Computed values

Within optB88-vdW on rev-vdW-DF2 geometries, an ordered monolayer of the sulfonic acid C6H6O3S (R-SO3H → RSO3* + ½ H2, R = phenyl) on pristine Pt(111) (3.75 molecules per nm², 1 per cell) (remark: not checked against measurements; noisy by about 0.05 eV) is found to have a bare-substrate work function of 6.00 eV.
Within optB88-vdW on rev-vdW-DF2 geometries, an ordered monolayer of the sulfonic acid C4H10O3S (R-SO3H → RSO3* + ½ H2, R = butyl) on bare TiN(100) (3.74 molecules per nm², 1 per cell) (remark: not checked against measurements; noisy by about 0.05 eV) is found to have a bare-substrate work function of 3.20 eV.
Within optB88-vdW on rev-vdW-DF2 geometries, an ordered monolayer of the phosphonic acid C18H39O3P (R-PO(OH)2 → RPO3* + H2, R = octadecyl) on pristine Co(0001) (4.76 molecules per nm², 1 per cell) (remark: not checked against measurements; noisy by about 0.05 eV) is found to have a bare-substrate work function of 5.23 eV.
An ordered monolayer of the sulfonic acid C18H38O3S (R-SO3H → RSO3* + ½ H2, R = octadecyl) on pristine Ir(111) (5.24 molecules per nm², 1 per cell) was studied in optB88-vdW on rev-vdW-DF2 geometries (remark: not checked against measurements; noisy by about 0.05 eV), where its bare-substrate work function equals 5.77 eV.
An ordered monolayer of the thiol C6HF5S (R-SH → RS* + ½ H2, R = pentafluorophenyl) on pristine Al(111) (2.9 molecules per nm², 1 per cell) was studied in r²SCAN+rVV10 on rev-vdW-DF2 geometries (remark: not checked against measurements), where its bare-substrate work function equals 4.14 eV.